{"formula": "transition state of the gas-phase silylation Cu(iPr-amd) + SiH2Cl2 → Cu(SiHCl2) + HiPr-amd", "case": "singlet path; HiPr-amd: N,N'-diisopropylacetamidine, iPr-amd: N,N'-diisopropylacetamidinate", "xc": "ωB97X-D3(BJ)", "magnitude of ν_imag [cm-1]": 1010, "bond length d_Cu–Cl of the additional bond between the two reacting species [Å]": 2.21, "Cu-Cl Mayer bond order (extra bond between the reactants)": 0.57, "Hirshfeld charge of the first reactant fragment [e]": 0.11}
{"formula": "cation-deficient wurtzite Zn0.67Mg0.33O with 2.08% of cation sites vacant to compensate In on 4.17% of cation sites", "case": "stress-free, one quasi-random Zn29Mg16In2O48 cell, uniform polarization reversal through the layered hexagonal structure", "xc": "DFT (LDA)", "remark": "not checked against measurements", "transition-state energy for polarization switching, relative to the initial polar state [meV per formula unit]": 33.3, "energy of the polarization-reversed state with respect to the starting state, for a fixed dopant arrangement [meV per formula unit]": 0.3, "P_sp (half the switching charge along c) [μC cm⁻²]": 77.4}
{"formula": "Si(111)(2×2) + 7.8 F/nm², adsorbed on the bare adatom–rest-atom surface", "case": "reaction 1/2 F2(g) → F(surface), 1.53 nm² cell", "xc": "r²SCAN+rVV10", "remark": "this method missed its lab check on metals; a rebuilt layer, which a real surface needn't reach", "mean energy of reaction for building up this coverage from zero [eV]": -4.73, "incremental reaction energy, averaged from 5.2 per nm² up to this coverage [eV]": -4.63}
{"formula": "monoclinic HfO2", "case": "defect pair of S on the O site and a Cu interstitial defect, charge 0, spin 1/2, on the O site with 3 Hf at a mean 2.08 Å, about C1 symmetry, nucleus: O with 4 Hf at 2.10 to 2.26 Å and 1 Cu at 2.31 Å, 2.31 Å from the atom with the most spin", "xc": "hybrid DFT (HSE06)", "remark": "this charge is never the stable one", "net p-electron spin within the atom's projector augmented-wave sphere [electrons]": 0.047}
{"formula": "zinc blende AlN co-doped with 8.33% Ca and 8.33% Sn on the cation sites", "case": "stress-free, one quasi-random Al40Ca4Sn4N48 cell", "xc": "r²SCAN+rVV10", "volume per cation site [Å³]": 22.46}
{"formula": "4H-SiC", "sg": "P63mc, no. 186", "case": "defect pair of Sc on the Si site and an O interstitial defect, in its lowest form at each charge", "xc": "hybrid DFT (HSE06)", "remark": "the spin is unsure; not checked against measurements", "(+1/0) charge transition level above the VBM at -1.5% hydrostatic volume change [eV]": 0.327, "(+1/0) charge transition level above the VBM at +1.5% hydrostatic volume change [eV]": 0.284, "defect level E(+1/0) − E_v, (001) biaxial strain of -2% [eV]": 0.280, "defect level E(+1/0) − E_v, (001) biaxial strain of +2% [eV]": 0.157, "ε(+1/0) − E_VBM for the lowest-energy orientation under [100] uniaxial stress at -1% strain [eV]": 0.240, "ε(+1/0) − E_VBM for the lowest-energy orientation under [100] uniaxial stress at +1% strain [eV]": 0.255}
{"formula": "reaction Ru(cymene)(tmm)* → Ru(cymene)* + tmm* on Ru(0001) precovered with 7.5 O per nm²", "case": "1.59 nm² cell, cymene: p-cymene, tmm: trimethylenemethane", "xc": "harmonic transition-state theory on optB88-vdW//rev-vdW-DF2", "remark": "the same calculation in rev-vdW-DF2 missed its lab check on clean surfaces' barriers; only an estimate, as no saddle converged; may be too fast, as any rise to the separated fragments isn't counted", "log10 of the forward rate constant in s⁻¹ at 200 °C": 10.8, "log10 of the forward rate constant in s⁻¹ at 300 °C": 11.1, "log10 of the forward rate constant in s⁻¹ at 400 °C": 11.4}
{"formula": "a-InGaZnO4", "case": "In atom (with a share of the trapped electrons; neighbours O at 2.13, 2.26, 2.32, 2.33 and 2.60 Å; nearest metal In at 2.93 Å; 2.01 Å from the defect) at an O vacancy with one H 4.2 Å away (charge -1; as H on metal; the missing O was bonded to 2 In, 1 Ga and 1 Zn; the metals nearest to the vacant site are In at 1.6 Å, In at 2.0 Å, Zn at 2.2 Å, Ga at 3.3 Å and Ga at 3.4 Å)", "xc": "DFT (r2SCAN)", "remark": "not checked against measurements; a learned potential made the glass; metals trap two of the electrons, and in HSE06 such forms are almost never as stable as charge +1; without the cell's charged background, about 0.2 eV higher per unit of positive charge; with the core hole its sign may differ", "In 1s binding energy shift without final-state effects, relative to the In average in the defect-free film [eV]": 0.03, "initial-state contribution to the In 1s binding energy shift, referenced to the same atom with no defect present [eV]": 0.12}
{"formula": "amorphous indium-gallium oxide (1:5 In:Ga)", "case": "O atom (bonded to 3 Ga at 1.88 to 1.94 Å), defect-free, quenched sample 7", "xc": "HSE06 on r²SCAN geometries", "remark": "such values missed their lab check; a learned potential made the glass", "¹⁷O NMR quadrupolar coupling parameter C_Q [MHz]": 5.00}
{"formula": "clean (110) surface of tungsten", "case": "N atom (bonded to 2 C and Sn, and to W of the surface; one of 2 alike) of intact adsorbed Sn(NMe2)4, coverage 0.88 per nm²", "xc": "r²SCAN ΔSCF on r²SCAN+rVV10 geometries", "remark": "not checked against measurements; at best metastable, as a reacted form is lower", "Fermi-referenced nitrogen 1s binding energy plus the adsorbate-free surface's work function, minus the 1s binding energy of nitrogen bonded to 2 C and Sn in gaseous Sn(NMe2)4 [eV]": -0.39, "N 1s initial-state CLS (vs. N bonded to 2 C and Sn in gas-phase TDMASn, adsorbate-free surface work function added) [eV]": 1.97, "final-state (screening) part of the N 1s shift (relative to N bonded to 2 C and Sn in gaseous Sn(NMe2)4, after adding the adsorbate-free surface's work function) [eV]": -2.36}
{"formula": "single cobalt adatom at a close-packed step of Au(100)", "xc": "transition-state theory on RPBE with r²SCAN+rVV10's prefactor", "remark": "the same calculation in r2SCAN+rVV10 missed its lab check on barriers", "hop frequency per pathway along the bottom of the step at 25 °C [s⁻¹]": 7400, "hop frequency per pathway along the bottom of the step at 100 °C [s⁻¹]": 430000, "hop frequency per pathway along the bottom of the step at 250 °C [s⁻¹]": 4.5e+07, "hop frequency per pathway along the bottom of the step at 400 °C [s⁻¹]": 5.9e+08}
{"formula": "C vacancy with added 2 H near the interface of nitrided SiO2 on the polar faces of 4H-SiC", "case": "3.8 Å into the 4H-SiC from interface 1, the Si face, (0001), of 4H-SiC against nitrided SiO2", "xc": "hybrid DFT (HSE06)", "remark": "one site in one model; this method missed its lab check", "Fermi contact coupling of 29Si at the atom carrying the most spin, charge state -1 [MHz]": -355.4}
{"formula": "Hf0.5Zr0.5O2 (Pca2₁)", "case": "(011) film at -3% biaxial strain, one quasi-random Hf16Zr16O64 cell", "xc": "r²SCAN+rVV10", "average polar anion displacement relative to the fluorite structure [Å]": 0.299}
{"formula": "hexagonal Co", "sg": "P63/mmc, no. 194", "case": "decohesion between adjacent (10-11) planes, cut between atomic planes 1.56 Å apart", "xc": "DFT (PBEsol)", "traction at a rigid opening displacement of 1.05 Å [GPa]": 30.1, "traction at a rigid opening displacement of 1.4 Å [GPa]": 21.3, "traction at a rigid opening displacement of 1.9 Å [GPa]": 11.5, "traction at a rigid opening displacement of 2.6 Å [GPa]": 4.22, "traction at a rigid opening displacement of 3.6 Å [GPa]": 0.63}
{"formula": "reactant-side complex (gas-phase ligand exchange, ScBr3 + SiH2Cl2 → ScHBr2 + SiHBrCl2)", "case": "singlet", "xc": "PBE0-D3(BJ)//ωB97X-D3(BJ)", "remark": "not checked against measurements", "H − H(separated reactants) at 298 K [kJ/mol]": -69.1}
{"formula": "amorphous In-Ga-Zn-O (In:Ga:Zn = 1:4:1)", "case": "O atom (neighbours Ga at 1.84 Å (which has 4 O), Ga at 1.87 Å (4 O), Ga at 2.04 Å (6 O)), defect-free, quenched sample 3, 1 eV broadening, energy scale calibrated to ZnO's measured peak", "xc": "r²SCAN with half a core hole", "remark": "such values missed their lab check; a learned potential made the glass", "oxygen K-edge XAS onset (0.25 Mb cross-section threshold) [eV]": 532.64, "normalized first moment of the O K-edge XAS spectrum over 528–548 eV [eV]": 539.28, "O K-edge NEXAFS peak position (1st of 2) [eV]": 536.2, "absorption peak position E_peak at the O K edge (peak 2 of 2) [eV]": 540.8}
{"formula": "amorphous gallium-zinc oxide (1:5 Ga:Zn)", "case": "Zn atom (bonded to 4 O; 3.09 Å from the defect) at interstitial H (charge -1; as H on metal; nearest metals Zn at 1.6 Å, Zn at 1.7 Å, Zn at 2.8 Å, Zn at 3.1 Å and Zn at 3.2 Å)", "xc": "DFT (r2SCAN)", "remark": "such values missed their lab check; a learned potential made the glass; usually not the lowest form at this charge; includes a lasting rearrangement of the glass", "⁶⁷Zn quadrupole coupling constant (C_Q) [MHz]": 22.3, "quadrupolar asymmetry": 0.54}
{"formula": "wurtzite GaN", "case": "defect pair of Ca on the Ga site and Mg on the Ga site, charge 0, spin 1, about C1 symmetry", "xc": "r²SCAN on HSE06 geometries", "total net spin on calcium atoms [electrons]": 0.08, "total net spin on gallium atoms [electrons]": -0.05, "total net spin on magnesium atoms [electrons]": 0.00, "total net spin on nitrogen atoms [electrons]": 1.97}
{"formula": "Br diffusing along the Σ11 (113)[1-10] STGB of fcc Rh", "xc": "DFT (PBEsol)", "remark": "the same calculation in r2SCAN missed its lab check", "migration energy of the substitutional bromine–rhodium vacancy complex along [1-10] [eV]": 1.78, "migration energy of the substitutional bromine–rhodium vacancy complex along [33-2] [eV]": 2.58, "E_m of the Br interstitial/interstitialcy along [1-10] [eV]": 1.09, "E_m of the Br interstitial/interstitialcy along [33-2] [eV]": 1.56}
{"formula": "tetragonal SrTiO3", "sg": "I4/mcm", "case": "Hg on Ti's site, net spin 0 μB at charge 0 and 1 μB at charge -1, in a metastable form at charge 0", "xc": "r²SCAN + one-dimensional multiphonon theory with HSE06 coupling", "remark": "one charge is never the lowest (negative U); depends on the cell's size; may include a distortion of the host itself; such values missed their lab check badly, and real capture can be far faster", "direct multiphonon-emission cross section for conduction-band electron capture at 300 K, q = 0 [cm²]": 1.3e-16}
{"formula": "cubic Y2O3", "sg": "Ia-3", "case": "Ni on Y's site, charge 0, spin 1/2, on the Y site with 6 O at a mean 2.28 Å, about Ci symmetry, nucleus: O with 1 Ni at 2.00 Å and 3 Y at 2.32 to 2.37 Å, 2.0 Å from the atom with the most spin, mean of 2 alike", "xc": "PBEsol on HSE06 geometries", "isotropic ¹⁷O hyperfine constant A_iso [MHz]": -5.54, "axial component of the ¹⁷O hyperfine tensor, (A∥ − A_iso)/2 [MHz]": 0.84, "e²qQ/h for ¹⁷O [MHz]": -5.86, "atomic spin population (Voronoi partitioning) [electrons]": -0.007}
{"formula": "F diffusion along the coincidence interface of Rh(111) with β-Si3N4(0001)", "case": "matched at 25:3 surface cells, rotated by 30°, Si3N4 strained by 2% and 2%", "xc": "RPBE", "remark": "the same calculation in r2SCAN missed its lab check; an idealized interface; metastable, as the host can rebuild around the defect", "ΔE(F_i) relative to the most stable F state there [eV]": 0.49}
{"formula": "amorphous gallium-zinc oxide (2:1 Ga:Zn)", "case": "O atom (neighbours Ga at 1.86 Å (which has 4 O), Ga at 1.90 Å (3 O), Ga at 1.92 Å (4 O); 2.38 Å from the defect) at an O vacancy holding one H (charge +1; as H on metal; the missing O was bonded to 2 Ga and 2 Zn; nearest metals Ga at 1.7 Å, Ga at 2.2 Å, Zn at 2.5 Å, Zn at 2.5 Å and Zn at 2.9 Å)", "xc": "HSE06 ΔSCF on r²SCAN geometries", "remark": "not checked against measurements; a learned potential made the glass; without the cell's charged background, about 0.2 eV higher per unit of positive charge", "O 1s core-level binding energy shift relative to the O average in the defect-free film [eV]": 0.38}
{"formula": "reactant-side complex (gas-phase ligand exchange, CuI + AlH(CH3)2 → CuH + Al(CH3)2I)", "case": "singlet", "xc": "ωB97X-D3(BJ)", "copper–iodine distance for the bond that the reaction cleaves [Å]": 2.44, "Mayer bond order of the reaction's scissile Cu–I bond": 0.77, "aluminum–hydrogen distance for the bond that the reaction cleaves [Å]": 1.58, "Mayer bond order of the reaction's scissile Al–H bond": 0.95, "d(Cu–H) for the bond formed by the reaction [Å]": 3.38, "MBO of the Cu–H bond that forms in the reaction": 0.00}